Computed values

OH-covered m-HfO2(-111) (terminal hydroxyls: 2.3 nm⁻², bridging hydroxyls: 2.3 nm⁻²), reaction MoF6 → MoF5* + F*, 1.31 nm² cell, gas at 10 Pa
functional: transition-state theory on optB88-vdW//r²SCAN+rVV10
remark: r2SCAN+rVV10 missed its lab check on sticking probabilities; a higher saddle may lie on the way; an unconfirmed saddle; from a constrained structure, not a true saddle; includes a rearrangement of the surface; other bonds change too; the adsorbed and transition states count from slightly different forms of the surface; the adsorbed molecule has a nearly broken bond
base-10 logarithm of the unimolecular rate constant from the adsorbed state in s⁻¹ at 250 °C: 6.3

hydroxylated monoclinic ZrO2(-111), with 4.5 bridging OH per nm², carrying the product of O-H* + Ru(dmpd)2 → O-Ru(dmpd)* + Hdmpd, reaction Ru(dmpd)* + H2 → RuH* + Hdmpd, 1.33 nm² cell, gas at 10 Pa
functional: transition-state theory on rev-vdW-DF2//r²SCAN+rVV10
remark: not checked against measurements; includes a rearrangement of the surface; the precursor's own reaction is doubtful; with estimated vibrations
base-10 logarithm of the unimolecular rate constant from the adsorbed state in s⁻¹ at 250 °C: 6.9

clean (110) facet of W, reaction [C8H18O3P]H* + HfCl4 → [C8H18O3P]HfCl3* + HCl at a full inhibitor layer of octylphosphonic acid (bound by OctPO3H2 → PC8H18O3* + ½ H2; 5.4 per nm²), 1.48 nm² cell, gas at 10 Pa
functional: transition-state theory on rev-vdW-DF2//r²SCAN+rVV10
remark: not checked against measurements; from a constrained structure, not a true saddle; with estimated vibrations
base-10 logarithm of the unimolecular rate constant from the adsorbed state in s⁻¹ at 250 °C: -32.6

clean (111) facet of Cu, reaction TiI4 → TiI3* + I* at a full inhibitor layer of butanethiol (bound by BuSH → C4H9S* + ½ H2; 6.1 per nm²), less one molecule per cell,, 1.48 nm² cell, gas at 10 Pa
functional: transition-state theory on optB88-vdW//r²SCAN+rVV10
remark: not checked against measurements; an inhibitor lifts off the surface, over an unknown barrier; from a constrained structure, not a true saddle; includes a rearrangement of the surface; other bonds change too; the inhibitors move aside, over an unknown barrier; the top may be a constrained point on the way into the layer; with estimated vibrations
base-10 logarithm of the unimolecular rate constant from the adsorbed state in s⁻¹ at 400 °C: -2.5

Si-H-terminated α-cristobalite SiO2(101) (4.9 groups/nm²), reaction HfCp(NMe2)3 → Hf(C5H5)(NMe2)2* + NMe2* (opening one of the surface's Si-O bonds; HfCp(NMe2)3 = (cyclopentadienyl)tris(dimethylamido)hafnium), 1.63 nm² cell, gas at 10 Pa
functional: transition-state theory on rev-vdW-DF2//r²SCAN+rVV10
remark: this method missed its lab check on sticking probabilities; a lower path may exist; with estimated vibrations
base-10 logarithm of the unimolecular rate constant from the adsorbed state in s⁻¹ at 250 °C: -16.9

bare TiN(100) slab, reaction Ru(EtCp)(NC4H4) → Ru(NC4H4)* + EtCp* (Ru(EtCp)(NC4H4) = (ethylcyclopentadienyl)(pyrrolyl)ruthenium), 1.16 nm² cell, gas at 10 Pa
functional: transition-state theory on optB88-vdW//r²SCAN+rVV10
remark: r2SCAN+rVV10 missed its lab check on sticking probabilities; a lower, reacted state exists; crowded by its periodic images; with estimated vibrations
base-10 logarithm of the unimolecular rate constant from the adsorbed state in s⁻¹ at 250 °C: -0.8

bare Ru(0001), reaction Co(iPr-amd)2 → Co(iPr-amd)* + iPr-amd* (Co(iPr-amd)2 = bis(N,N'-diisopropylacetamidinato)cobalt), 1.57 nm² cell, gas at 10 Pa
functional: transition-state theory on rev-vdW-DF2//r²SCAN+rVV10
remark: this method missed its lab check on sticking probabilities; a higher saddle may lie on the way; crowded by its periodic images; the adsorbed molecule has a nearly broken bond; with estimated vibrations
base-10 logarithm of the unimolecular rate constant from the adsorbed state in s⁻¹ at 250 °C: 10.5

bare amorphous Al2O3, reaction [C6H6N]* + Ru(tmm)(CO)3 → [C6H6N]Ru(tmm)(CO)2* + CO (Ru(tmm)(CO)3 = tricarbonyl(trimethylenemethane)ruthenium) at a full inhibitor layer of aniline (bound by aniline → C6H6N* + H*; 2.7 per nm²), less one molecule per cell,, 1.11 nm² cell, gas at 10 Pa
functional: transition-state theory on ωB97M-V//r²SCAN+rVV10
remark: not checked against measurements; from a constrained structure, not a true saddle; one patch of a glass that a learned potential made; with estimated vibrations
base-10 logarithm of the unimolecular rate constant from the adsorbed state in s⁻¹ at 250 °C: -10.8

Si(100) (2×1) reconstructed surface with every dimer atom capped by one H, reaction Si-H* + Mo(NtBu)2(NMe2)2 → Si-(Mo(NtBu)2(NMe2)2·H)* (Mo(NtBu)2(NMe2)2 = bis(tert-butylimido)bis(dimethylamido)molybdenum), 2.36 nm² cell, gas at 10 Pa
functional: transition-state theory on rev-vdW-DF2//r²SCAN+rVV10
remark: this method missed its lab check on sticking probabilities; with estimated vibrations
base-10 logarithm of the unimolecular rate constant from the adsorbed state in s⁻¹ at 250 °C: 2.2

amorphous MoO3 with 4.1 OH/nm² (model of the native oxide on Mo), reaction [C5H4N]H* + Hf(NMe2)4 → [C5H4N]Hf(NMe2)3* + HNMe2 (Hf(NMe2)4 = tetrakis(dimethylamido)hafnium) at a full inhibitor layer of pyridine (bound by pyridine → C5H4N* + H*; 2.0 per nm²), 1.46 nm² cell, gas at 10 Pa
functional: transition-state theory on optB88-vdW//r²SCAN+rVV10
remark: not checked against measurements; from a constrained structure, not a true saddle; its electronic state is in doubt; one patch of a glass that a learned potential made; with estimated vibrations
base-10 logarithm of the unimolecular rate constant from the adsorbed state in s⁻¹ at 250 °C: 10.0

hydroxylated wurtzite ZnO(0001), with 5.6 bridging OH per nm², reaction O-[C3H9Si]* + Hf(NMe2)4 → O-Hf(NMe2)3* + [C3H9Si]NMe2 (Hf(NMe2)4 = tetrakis(dimethylamido)hafnium) at a full inhibitor layer of (dimethylamino)trimethylsilane (bound by SiMe3(NMe2) + H* → SiC3H9* + C2H7N; 2.8 per nm²), 1.44 nm² cell, gas at 10 Pa
functional: transition-state theory on optB88-vdW//r²SCAN+rVV10
remark: not checked against measurements; a higher saddle may lie on the way; from a constrained structure, not a true saddle; the polar slab has an unscreened field; with estimated vibrations
base-10 logarithm of the unimolecular rate constant from the adsorbed state in s⁻¹ at 250 °C: -23.1

a-Si3N4 with 4.3 NH2/nm² and 4.3 NH/nm², reaction N-H* + Ru(EtCp)2 → N-Ru(EtCp)* + EtCpH (Ru(EtCp)2 = bis(ethylcyclopentadienyl)ruthenium) at a full inhibitor layer of octylphosphonic acid (bound by OctPO3H2 + NH2* → PC8H18O3* + NH3; 4.3 per nm²), less one molecule per cell,, 1.16 nm² cell, gas at 10 Pa
functional: transition-state theory on ωB97M-V//r²SCAN+rVV10
remark: not checked against measurements; from a constrained structure, not a true saddle; its edge-sharing tetrahedra may be unusually reactive; one patch of a glass that a learned potential made; the reference layer relaxed to a lower form; the slab has a lower form; with estimated vibrations
base-10 logarithm of the unimolecular rate constant from the adsorbed state in s⁻¹ at 250 °C: -53.6

Si0.5Ge0.5(100) surface with each dimer's Si bearing OH and its Ge bearing H, on alternate sides of the dimer row, reaction Ge-H* + Hf(NMe2)4 → Ge-Hf(NMe2)3* + HNMe2 (Hf(NMe2)4 = tetrakis(dimethylamido)hafnium), 1.22 nm² cell, gas at 10 Pa
functional: transition-state theory on optB88-vdW//r²SCAN+rVV10
remark: r2SCAN+rVV10 missed its lab check on sticking probabilities; one random arrangement of the alloy; with estimated vibrations
base-10 logarithm of the unimolecular rate constant from the adsorbed state in s⁻¹ at 250 °C: 8.5

hydroxylated rutile SnO2(110), with 4.7 terminal OH and 4.7 bridging OH per nm², reaction O-[C3H9Si]* + MoO2Cl2 → O-MoOCl2(O[C3H9Si])* at a full inhibitor layer of (dimethylamino)trimethylsilane (bound by SiMe3(NMe2) + H* → SiC3H9* + C2H7N; 2.3 per nm²), less one molecule per cell,, 1.29 nm² cell, gas at 10 Pa
functional: transition-state theory on HSE06-D3(BJ)//r²SCAN+rVV10
remark: not checked against measurements; a structure isn't fully relaxed; from a constrained structure, not a true saddle; sensitive to the slab's thickness; with estimated vibrations
base-10 logarithm of the unimolecular rate constant from the adsorbed state in s⁻¹ at 400 °C: -3.2

OH-covered wurtzite CoO(0001) (5.7 bridging OH/nm²) as a model for the native oxide on Co, reaction O-[C6H11]* + MoO2Cl2 → O-MoOCl2(O[C6H11])* at a full inhibitor layer of 3-hexyne (bound by hexyne + H* → C6H11*; 2.8 per nm²), 1.40 nm² cell, gas at 10 Pa
functional: transition-state theory on HSE06-D3(BJ)//r²SCAN+rVV10
remark: not checked against measurements; an unconfirmed saddle; its electronic state is in doubt; with estimated vibrations
base-10 logarithm of the unimolecular rate constant from the adsorbed state in s⁻¹ at 400 °C: 1.5